DFT results

1. Cs2NiBrCl5 (space group I4mm, tetragonal), +1.2% biaxial strain in the (001) plane: DFT (PBEsol) (remark: doubtful) hole mass (harmonic mean over directions) 1.522 m_e
2. BaSrBi4O12 (space group C2/m, monoclinic), -1.6% biaxial strain in the (001) plane: DFT (PBEsol) (remark: doubtful) hole mass (harmonic mean over directions) 3.928 m_e
3. Bi4Se7S (space group Cm, monoclinic), -1.6% uniaxial strain along [010]: rev-vdW-DF2 hole mass (harmonic mean over directions) 0.235 m_e, energy relative to the unstrained cell 1.283 meV/atom, uniaxial stress, positive in tension -0.915 GPa
4. GaBr2I (space group C2/m, monoclinic), on the lattice of ScBr2I: rev-vdW-DF2 hole mass (harmonic mean over directions) 1.053 m_e, shear modulus (Hill average) 6.94 GPa, Young's modulus (Hill average) 17.36 GPa, Poisson's ratio (Hill average) 0.252
5. LiYbTe2 (space group R-3m): DFT (r2SCAN) (remark: 4f levels left out) hole mass (harmonic mean over directions) 0.390 m_e
6. C4H16Cl6N2Pt (space group Immm, orthorhombic), -2.4% uniaxial strain along [100]: mBEEF (remark: doubtful) hole mass (harmonic mean over directions) 5.100 m_e
7. C4H24Cl2N8NiO8Se4 (space group P-1, triclinic), on the lattice of C4H24Cl2N8NiO8S4: rVV10 (remark: doubtful) hole mass (harmonic mean over directions) 2.577 m_e
8. ScInSi2O7 (space group Imma, orthorhombic), -3% biaxial strain in the (001) plane, other dimensions held: DFT (PBEsol) (remark: doubtful) hole mass (harmonic mean over directions) 1.074 m_e
9. Hf2TiSiO8 (space group P2/m), at 3 GPa: optB88-vdW hole mass (harmonic mean over directions) 1.798 m_e
10. KIrSe2 (space group R-3m), on the lattice of KIrS2: DFT-LDA hole mass (harmonic mean over directions) 0.608 m_e
11. Sc5GaN6 (space group C2/m, monoclinic), +1% biaxial strain in the (001) plane: SCAN hole mass (harmonic mean over directions) 0.431 m_e
12. SbGa3Se4Te2 (space group Cm, monoclinic): DFT (r2SCAN) (remark: doubtful) hole mass (harmonic mean over directions) 0.798 m_e